Task: estimate the DFT (PBEsol) result for Sb substituting for Sn (site 2 of 2) in a sheet of HfSn2PtSe8 (1 in 6).
Answer: WF 5.3 eV

Q: What does r2SCAN meta-GGA give for the (110) surface of Rh4Pt5Zn [P4/mmm] (3.9 Å film)?
A: The WF is 5.5 eV.

Q: What does HSE12s give for the Li3ClI2(100) surface [No. 44] (d_slab = 6.4 Å)?
A: The VBM depth below vacuum is 7.1 eV.

Task: estimate the r2SCAN meta-GGA result for TiAlBr6 [No. 148].
Answer: average DOS within approximately ±0.4 eV of the Fermi level 0.335 states/eV per atom, spin polarisation near the Fermi level 99.99 % and highest spin magnetic moment among all atomic sites 0.930 μ_B

Task: estimate the DFT-LDA result for niobium at the titanium position (Nb_Ti) in Ti2Ir6B [No. 225] (substitution level 1/8) (remark: doubtful: it includes the strain energy of another functional's geometry).
Answer: energy of substitution 0.8 eV

Q: What does DFT-LDA give for a neutral germanium vacancy defect (Vac_Ge) (site 2 of 5) in Ge5Si [No. 4] (Si-rich case, periodic cell with 24 atoms) (remark: doubtful: it includes the strain energy of another functional's geometry)?
A: The formation enthalpy is 2.8 eV.

Task: estimate the HISS result for the HgZn4SeTe4(11-20) surface [No. 160] (d_slab = 6.4 Å).
Answer: calculated band-gap energy 2.6 eV

Task: estimate the DFT (PBEsol) result for the MoNiSi(010) surface [No. 62] (d_slab = 9.0 Å).
Answer: average DOS within approximately ±0.2 eV of the Fermi level 0.747 states/eV per atom

Task: estimate the r2SCAN meta-GGA result for Sn substituting for Cu (site 2 of 2) in Cu3SbS4 [Pmn21] (1 in 12).
Answer: lattice parameter a 7.594 Å, lattice constant b 6.641 Å, c lattice constant 6.375 Å, mean dopant–neighbour distance over the 4 closest atoms 2.435 Å and relative change in mean atomic volume 3.789 %

Q: What does WC give for Sc substituting for Ca (next to 4 As and 6 Pt) in CaPtAs [Pmc21] (1 in 8) (remark: doubtful: it includes the strain energy of another functional's geometry)?
A: The energy of substitution is 0.1 eV.

Task: estimate the r2SCAN meta-GGA result for Al substituting for Zn (site 2 of 3) in Zn3S2Se [P21] (1 in 12).
Answer: lattice parameter a 3.947 Å, lattice constant b 6.321 Å, c lattice constant 10.21 Å, mean dopant–neighbour distance over the 4 closest atoms 2.349 Å and relative change in mean atomic volume 1.158 %

Task: estimate the r²SCAN+D4 result for mercury at the aluminum position (Hg_Al) (site 1 of 2) in InGaAl2S6 [No. 146] (substitution level 1/6).
Answer: net magnetic moment of the simulation cell (spin only) 1 μ_B and highest spin magnetic moment among all atomic sites 0.092 μ_B

Task: estimate the HSE06 hybrid DFT result for Y2SeSTe [Imm2].
Answer: Debye temperature (elastic) 242.5 K

Task: estimate the r2SCAN meta-GGA result for the CrB-type MnB(001) surface (d_slab = 4.4 Å).
Answer: magnetization M 1.2 μB/atom

Q: What does r2SCAN meta-GGA give for Y4In2O [P21/m]?
A: The average DOS within approximately ±0.4 eV of the Fermi level is 0.536 states/eV per atom.

Task: estimate the r2SCAN meta-GGA result for HfTi7Ta4Fe4 [No. 12].
Answer: mass per unit volume 9.577 g/cc, mean NN distance 2.673 Å, lattice parameter a 6.095 Å, lattice constant b 13.64 Å, c lattice constant 6.094 Å and angle between the a and c axes of the conventional cell 90.21 degrees